Calculated properties

formula, space group, case, theory, D(E) averaged from about 0.2 eV below to about 0.2 eV above EF [states/eV per atom]
(010)-oriented ordered Hf₀.₅Zr₀.₅Ge surface, "Pmc2₁, orthorhombic", 10.7 Å thin film, DFT (PBEsol), 0.758